Simulation summary

| compound | space group | method | result |
|---|---|---|---|
| CrRh | C2/m | r²SCAN | average spin moment per Cr atom including induced moments 2.91 Bohr magnetons |
| MgMn$_2$Br$_6$ | No. 12 | r2SCAN+U+rVV10 | average spin moment per Mn atom including induced moments 5 Bohr magnetons |